Calculated properties

W₃Ta₂C₂N₃ (P3m1) (-0.5% (0001) biaxial strain) was studied in GGA-PBE, where its density of states within about 0.2 eV of the Fermi energy equals 0.182 states/eV per atom, its elastic strain energy equals 1.376 meV per atom and its direction-averaged in-plane stress σip (positive for tension) equals -4.131 GPa. Within PBEsol+SOC, IrMnSb (F-43m) (on the lattice of NiMnSb) is found to have a density of states within about 0.2 eV of the Fermi energy of 0.320 states/eV per atom, a ⟨vF⟩ of 5.304 10⁵ m/s and a largest atomic spin magnetic moment of 2.990 μ_B. Co2Ni2GeSi3 (Pm) (-0.5% biaxial strain in the (001) plane) was studied in vdW-DF, where its density of states within about 0.2 eV of the Fermi energy equals 0.420 states/eV per atom, its elastic strain energy equals 0.487 meV per atom and its direction-averaged in-plane stress σip (positive for tension) equals -1.379 GPa. Within GGA-PBEsol, Ni₆ZrHf (P-6m2) is found to have a density of states within about 0.2 eV of the Fermi energy of 0.254 states/eV per atom. Within r²SCAN, RuFe (Pm-3m) is found to have a density of states within about 0.2 eV of the Fermi energy of 1.098 states/eV per atom, a ⟨vF⟩ of 3.232 10⁵ m/s, a spin polarization near the Fermi level of 64.35 % and a largest atomic spin magnetic moment of 3.118 μ_B. Within revPBE, OsV₆Ge (Pm-3) (ε = +3% along [110], all other strain components zero) is found to have a density of states within about 0.2 eV of the Fermi energy of 0.891 states/eV per atom. Within rev-vdW-DF2, MoWNbSi₆ (Fmm2) is found to have a density of states within about 0.2 eV of the Fermi energy of 0.284 states/eV per atom. CoPt2NiSi4 (Pm) (on the lattice of CoPt2PdSi4) was studied in r²SCAN, where its density of states within about 0.2 eV of the Fermi energy equals 0.297 states/eV per atom.